Computed values

Compound, Space group, Theory, Remark, Hole effective mass (harmonic mean over directions) [m_e]
titanic chloride, "P2/c, #13", rev-vdW-DF2, doubtful, 2.133